DFT results

## Pt₃YGe (space group P4mm)
r2SCAN results
magnetic moment per atom: 0.0 μ_B/atom

## InHgAsSe (space group R3m)
PBE results
magnetic moment per atom: 0.0 μ_B/atom

## Cu₄USi₂ (space group Cmmm)
r2SCAN results
magnetic moment per atom: 0.0 μ_B/atom

## Ir₂YSi₂ (space group P4/nmm)
PBEsol results
magnetic moment per atom: 0.0 μ_B/atom

## PbIn₂Pt₂ (space group P6₃/mmc)
r2SCAN results
magnetic moment per atom: 0.0 μ_B/atom

## ULiTe₂ (space group P3̄m1)
r2SCAN+rVV10 results
remark: the magnetic order is undecided
magnetic moment per atom: 0.8 μ_B/atom

## SrTl₂XeS₂ (space group R3̄m)
rev-vdW-DF2 results
magnetic moment per atom: 0.0 μ_B/atom

## SnLuNaO₄ (space group Pnma)
r2SCAN+rVV10 results
magnetic moment per atom: 0.0 μ_B/atom

## Pd₆Sr₂B (space group Fm3̄m)
PBEsol results
magnetic moment per atom: 0.0 μ_B/atom

## LuPd2Sn (space group Fm-3m)
r2SCAN results
magnetic moment per atom: 0.0 μ_B/atom

## NaCl-type americium monoxide
r2SCAN results
remark: the magnetic order is undecided
magnetic moment per atom: 0.0 μ_B/atom

## In₂Lu₄Se₇ (space group Cmmm)
r2SCAN+rVV10 results
magnetic moment per atom: 0.0 μ_B/atom

## Na₃VO₄ (sodium orthovanadate) (space group Pnma)
r2SCAN results
magnetic moment per atom: 0.0 μ_B/atom

## ZnCl₂ (zinc chloride) (space group P4₂/nmc)
rev-vdW-DF2 results
magnetic moment per atom: 0.0 μ_B/atom

## ordered HfNI₀.₅Cl₀.₅ (space group P3̄m1)
r2SCAN+D4 results
magnetic moment per atom: 0.0 μ_B/atom

## ErTbH₄ (space group P4/mmm)
r2SCAN results
remark: 4f moments left out
magnetic moment per atom: 0.0 μ_B/atom